DFT results

crystal	case	functional	remark	result
β-Si₃N₄(0001) surface with 6.0 Cl atoms and 6.0 NH groups per nm²	etch step (*N)2(*NH)SiCl + HF(g) + NH3(g) → (*N)2SiClF + *NH2 + NH3(g) (HF breaking the Si-N back bond (to *NH), with NH3 as the proton's relay), 1.50 nm² surface cell	RPBE//r²SCAN+rVV10	not checked against measurements	co-adsorption energy of both molecules before reaction (negative if bound) -0.19 eV
a-SiO₂ slab with a trimethylsilyloxy surface density of 2.1/nm² and a surface OH density of 2.1/nm²	etch step (*O)3Si(OH) + HF(g) + HF(g) → (*O)3SiF + HF(g) + H2O(g) (HF replacing OH, with a second HF as the proton's relay), Si center with Si-O distances of 1.60, 1.61, 1.62 and 1.65 Å before reaction, 1.62 Å bond cleaved, 1.45 nm² simulation cell	rev-vdW-DF2//r²SCAN+rVV10	not checked against measurements; one patch of a glass that a learned potential made; one site of one small amorphous model	co-adsorption energy of both molecules before reaction (negative if bound) -1.04 eV; reaction energy (from the separated reactants to the separated products) -0.09 eV; reaction energy (from the separated reactants to the adsorbed products, before desorption) -0.98 eV; desorption energy of both gaseous products 0.89 eV
hydroxylated beta-phase Ga₂O₃(010) carrying 5.8 on-top OH and 5.8 bridging OH per nm²	etch step *Ga + *OH + HF(g) + HF(g) → *Ga-F + HF(g) + H2O(g) (HF turning OH into H2O, with a second HF as the proton's relay), 1.37 nm² surface cell	r²SCAN+rVV10	not checked against measurements	co-adsorption energy of both molecules before reaction (negative if bound) -1.59 eV; reaction energy (from the separated reactants to the separated products) 0.13 eV; reaction energy (from the separated reactants to the separated products, at the best site found) -0.42 eV; reaction energy (from the separated reactants to the adsorbed products, before desorption) -2.05 eV
hydrogen-terminated germanium (111) with one Ge-H bond per top-layer atom	etch step (*Ge)SiH(OH)2 + HF(g) + H2O(g) → *GeH + H2O(g) + SiHF(OH)2(g) (HF breaking the last Si-Ge back bond, with H2O as the proton's relay), 1.25 nm² surface cell	RPBE//r²SCAN+rVV10	not checked against measurements	co-adsorption energy of both molecules before reaction (negative if bound) -0.62 eV; reaction energy (from the separated reactants to the separated products) -1.40 eV; reaction energy (from the separated reactants to the adsorbed products, before desorption) -1.45 eV; desorption energy of both gaseous products 0.05 eV
fluorinated α-Al₂O₃(11̄02) with 8.2 terminal F and 8.2 μ-F per nm²	etch step *AlF + *O + HF(g) + HF(g) → *AlF-F + *O-H + HF(g), where F is shared with Al (HF splitting its H-F bond over AlF and O, with a second HF as the proton's relay), at a site with one Al that starts bonded to O at 1.83, O at 1.85, O at 1.88, O at 1.94, O at 2.00 and F at 1.93 Å, 1.22 nm² cell	r²SCAN+rVV10	not checked against measurements; the surface is metastable, as it has a lower form	co-adsorption energy of both molecules before reaction (negative if bound) -2.31 eV
a-Si₂N₂O (1.7 NH₂ nm⁻², 3.4 OH nm⁻², 3.4 NH nm⁻²)	etch step (*NH)2(*O)Si(OH) + H2O(g) + H2O(g) → (*NH)2Si(OH)2 + *OH + H2O(g) (H2O breaking the Si-O back bond, with a second H2O as the proton's relay), Si site, starting coordination 2 O (1.62, 1.66 Å) + 2 N (1.70, 1.73 Å), rupture of the 1.66 Å bond, lateral cell area 1.18 nm²	HSE06-D3(BJ)//r²SCAN+rVV10	not checked against measurements; one patch of a glass that a learned potential made; one site of one small amorphous model; the surface is metastable, as it has a lower form	co-adsorption energy of both molecules before reaction (negative if bound) -1.41 eV
Si₀.₅Ge₀.₅(100) surface with OH on the Si atom and H on the Ge atom of every dimer, on alternating sides of the dimer row	etch step (*Ge)2(*GeH)Si(OH) + HF(g) + H2O(g) → (*Ge)2SiF(OH) + *GeH2 + H2O(g) (HF breaking the Si-Ge dimer bond, with H2O as the proton's relay), Si center, neighbors before reaction O (1.66 Å), Ge (2.39 Å), Ge (2.39 Å) and Ge (2.46 Å), scission of the 2.46 Å bond, 1.22 nm² cell	r²SCAN+rVV10	not checked against measurements; one random arrangement of the alloy	co-adsorption energy of both molecules before reaction (negative if bound) -1.30 eV; reaction energy (from the separated reactants to the separated products) -1.44 eV; reaction energy (from the separated reactants to the separated products, at the best site found) -1.50 eV; reaction energy (from the separated reactants to the adsorbed products, before desorption) -1.72 eV; desorption energy of the gaseous product 0.29 eV
Si(100)-(2×1), with one H on each dimer atom	etch step (*Si)2(*SiH)SiF + HF(g) + H2O(g) → (*Si)2SiF2 + *SiH2 + H2O(g) (HF breaking the Si-Si dimer bond, with H2O as the proton's relay; doped with P; P in place of a subsurface Si, two bonds from the site), 1.18 nm² cell	r²SCAN+rVV10	not checked against measurements; a state is metallic, and so sensitive to the k-mesh	co-adsorption energy of both molecules before reaction (negative if bound) -0.94 eV
GaAs(100) (2×2) with As-dimer termination, one H on each dimer	etch step *Ga + *AsH + HF(g) + NH3(g) → *Ga-F + *AsH-H + NH3(g) (HF splitting its H-F bond over Ga and AsH, with NH3 as the proton's relay), 1.28 nm² surface cell	rev-vdW-DF2//r²SCAN+rVV10	not checked against measurements	co-adsorption energy of both molecules before reaction (negative if bound) -1.02 eV; reaction energy (from the separated reactants to the separated products) -0.27 eV; reaction energy (from the separated reactants to the adsorbed products, before desorption) -0.50 eV; desorption energy of the gaseous product 0.22 eV
GaN(0001):Cl (3 Cl per 4 top Ga)	etch step *GaCl + *N + HF(g) + HF(g) → *GaCl-F + *N-H + HF(g), where F is shared with Ga and Ga (HF splitting its H-F bond over GaCl and N, with a second HF as the proton's relay), four-coordinate nitrogen site, initial bond distances to gallium 1.93, 1.94, 1.95 and 1.98 Å, 1.05 nm² cell	r²SCAN+rVV10	not checked against measurements; other bonds change too; the polar slab has an unscreened field	co-adsorption energy of both molecules before reaction (negative if bound) -1.20 eV; reaction energy (from the separated reactants to the separated products, at the best site found) 0.31 eV